At the r2SCAN+rVV10 level, KTl2OsCl8 (space group P2/m) shows a density of states effective mass for electrons of 4.5 m_e, an effective conduction band density of states (300 K) of 2.4e+20 cm⁻³, a separation between the lowest conduction band and the next one of the same spin of 0.06 eV, an effective hole mass of 1.2 m_e, a m<sub>dh</sub>* of 2.1 m_e and a valence band effective density of states N<sub>v</sub> at 300 K of 7.6e+19 cm⁻³.

At the DFT-r2SCAN level, MoPd<sub>12</sub>Ga<sub>3</sub> (space group No. 123) shows a T<sub>MFA</sub> of 98 K, a paramagnetic Curie–Weiss temperature of 98 K and a bandwidth of the spin-wave dispersion of 207 meV.

According to DFT-r2SCAN, Mg<sub>6</sub>GaSn (space group No. 38) has a n(Sn 5p) per atom summed over filled states of 3.8 and a DOS-weighted average of E − E<sub>F</sub> over occupied Sn 5p states of -3.04 eV.

According to r2SCAN+rVV10, Cs<sub>2</sub>PbI<sub>3</sub>Cl (space group No. 71) has an occupied I 5p band centre relative to the VBM of -1.51 eV, a n(Cl 3p) per atom summed over filled states of 5.6 and an occupied Cl 3p band centre relative to the VBM of -2.64 eV.

According to DFT-r2SCAN, Nb3V3Sb2 (space group R32) has a magnitude of C<sub>Q</sub>(V) of 2.55 MHz, a highest zero-field quadrupole resonance frequency of the V nuclei of 0.544 MHz, a V<sub>zz</sub>(Sb) of 0.22 ×10²¹ V/m², an EFG asymmetry parameter η at the Sb site of 0.00, a magnitude of C<sub>Q</sub>(Sb) of 2.85 MHz and a highest zero-field quadrupole resonance frequency of the Sb nuclei of 0.854 MHz.

At the r2SCAN+rVV10 level, Cs<sub>3</sub>KTh<sub>2</sub>Te<sub>6</sub> (space group No. 12) shows a cell volume per atom of 43.4 A^3/atom.

At the DFT-r2SCAN level, Mg<sub>2</sub>NiAl<sub>3</sub> (space group No. 194) shows an abs. cross section per particle volume (small sphere in water, 400–700 nm) of 10 μm²/μm³ and an abs. cross section per particle volume (small sphere in water, 700–1350 nm) of 3.3 μm²/μm³.

According to DFT-r2SCAN, YPt<sub>6</sub>Zn (space group No. 123) has a Re(ε) at 633 nm of 6.0 and an imaginary part of the relative permittivity at 633 nm of 21.